Simulation summary

formula; space group; functional; remark; ΔEf [eV atom⁻¹]
PbZn2O3; Immm; SevenNet-l3i5 (machine-learned potential); -; -1.17
Ta8Pt; I4/mmm; SCAN+rVV10; doubtful: it includes the strain energy of another functional's geometry; -0.24